{"formula": "V3Pt5", "sg": "P2/m, #10", "case": "in the Mn3Pt5 lattice", "xc": "HSE06", "electronic DOS in a window of about ±0.4 eV centered on the Fermi energy [states/eV per atom]": 0.780}
{"formula": "TaMoN2", "sg": "Pmm2, #25", "case": "Pmm2 configuration, 50% heteroatomic pairs", "xc": "BEEF-vdW", "electronic DOS in a window of about ±0.4 eV centered on the Fermi energy [states/eV per atom]": 0.401}
{"formula": "Pd6CoPtNi4", "sg": "Amm2, #38", "xc": "r²SCAN", "electronic DOS in a window of about ±0.4 eV centered on the Fermi energy [states/eV per atom]": 1.010, "electron spin polarization in an energy window around E_F [%]": -64.04, "maximum local spin moment [μ_B]": 2.281}
{"formula": "SnMo3Se2Te6", "sg": "P3m1", "xc": "HSE06", "electronic DOS in a window of about ±0.4 eV centered on the Fermi energy [states/eV per atom]": 0.162}